Calculated properties

## a-In–Ga–Zn–O with cation ratio In:Ga:Zn = 1:3:2, O atom (bonded to 1 In and 2 Ga; 3.30 Å from the defect) at an O vacancy holding one H (charge +1; as H on metal; the missing O was bonded to 2 Ga and 1 Zn; nearest metals Ga at 1.7 Å, Zn at 1.9 Å, Ga at 2.1 Å, Ga at 2.9 Å and In at 3.5 Å)
LAK on r2SCAN geometries results
remark: such values missed their lab check; a learned potential made the glass
quadrupole coupling C_Q of ¹⁷O: 4.34 MHz

## a-In–Ga–Zn–O with cation ratio In:Ga:Zn = 10:1:1, O atom (bonded to 3 In at 2.05 to 2.09 Å), quenched sample no. 2, free of defects
r2SCAN with semicore states results
remark: such values missed their lab check; a learned potential made the glass
quadrupole coupling C_Q of ¹⁷O: 4.98 MHz

## InGaZnO<sub>4</sub> (amorphous, low density, 5.24 g/cm³), O atom (bonded to 1 In and 2 Ga; 3.16 Å from the defect) at an O vacancy (charge +2; the missing O was bonded to 2 Ga and 1 Zn; nearest metals Ga at 2.2 Å, Zn at 2.3 Å, Ga at 2.6 Å, Zn at 3.0 Å and Ga at 3.3 Å)
r2SCAN results
remark: such values missed their lab check; a learned potential made the glass; the structure isn't a minimum in HSE06; includes a lasting rearrangement of the glass
quadrupole coupling C_Q of ¹⁷O: 6.43 MHz
field-gradient asymmetry η: 0.86

## amorphous gallium-zinc oxide (2:1 Ga:Zn), O atom (neighbours Ga at 1.90 Å (which has 5 O), Ga at 1.91 Å (3 O), Zn at 1.95 Å (4 O); 2.38 Å from the defect) at an O vacancy holding one H (charge -1; as H on metal; the missing O was bonded to 2 Ga and 1 Zn; nearest metals Ga at 1.4 Å, Zn at 1.5 Å, Ga at 2.1 Å, Zn at 3.1 Å and Ga at 3.3 Å)
HSE06 on r2SCAN geometries results
remark: such values missed their lab check; a learned potential made the glass; metals trap two of the electrons, and in HSE06 such forms are almost never as stable as charge +1
quadrupole coupling C_Q of ¹⁷O: 6.29 MHz
field-gradient asymmetry η: 0.11

## In<sub>2</sub>O<sub>3</sub> in the amorphous phase, O atom (neighbours In at 2.08 Å (which has 5 O), In at 2.15 Å (6 O), In at 2.15 Å (6 O); 3.3 Å from the defect) at an O vacancy holding one H (charge +1; as H on metal; the missing O was bonded to 3 In; nearest metals In at 2.3 Å, In at 2.7 Å, In at 2.8 Å, In at 2.8 Å and In at 3.6 Å)
HSE06 on r2SCAN geometries results
remark: such values missed their lab check; a learned potential made the glass
quadrupole coupling C_Q of ¹⁷O: 5.87 MHz
field-gradient asymmetry η: 0.35

## a-In–Ga–Zn–O with cation ratio In:Ga:Zn = 1:1:4, O atom (bonded to 2 In and 1 Zn at 1.94 to 2.13 Å), quenched sample no. 4, free of defects
HSE06 on r2SCAN geometries results
remark: such values missed their lab check; a learned potential made the glass
quadrupole coupling C_Q of ¹⁷O: 4.79 MHz

## a-In–Ga–Zn–O with cation ratio In:Ga:Zn = 2:1:1, O atom (bonded to 2 In and 1 Ga at 1.80 to 2.14 Å), quenched sample no. 2, free of defects
HSE06 on r2SCAN geometries results
remark: such values missed their lab check; a learned potential made the glass
quadrupole coupling C_Q of ¹⁷O: 5.00 MHz

## a-In–Ga–Zn–O with cation ratio In:Ga:Zn = 4:2:3, O atom (bonded to 1 In and 2 Ga; 2.84 Å from the defect) at interstitial H (charge -1; as H on metal; nearest metals Zn at 1.7 Å, In at 2.0 Å, Ga at 2.5 Å, Zn at 3.0 Å and In at 3.1 Å)
r2SCAN results
remark: such values missed their lab check; a learned potential made the glass; usually not the lowest form at this charge; includes a lasting rearrangement of the glass
quadrupole coupling C_Q of ¹⁷O: 5.08 MHz
field-gradient asymmetry η: 0.53